crystal	symmetry	system	method	result
strontium zinc gallium germanide Sr₂Zn₄Ga₃Ge	C222	neutral zinc-on-gallium antisite defect (5-fold site), 30-atom cell	PBEsol	DOS near EF (about ±0.4 eV) 0.374 states/eV per atom
intermetallic Ir₈Al₇Co	Cmmm	middle pair	PBEsol	DOS near EF (about ±0.4 eV) 0.388 states/eV per atom; near-EF spin polarization -40.84 %; total spin moment per cell 4.772 Bohr magnetons; highest spin magnetic moment among all atomic sites 1.688 Bohr magnetons
Ca6 N1 S1 Sn2	Fm3̄m	sodium substituting for calcium, 1 in 18	r2SCAN	DOS near EF (about ±0.4 eV) 0.502 states/eV per atom
tantalum tungsten molybdenum carbide Ta₂WMoC₄	P3m1	hafnium substituting for tantalum (site 1 of 2), 1 in 8	optB88-vdW	DOS near EF (about ±0.4 eV) 0.507 states/eV per atom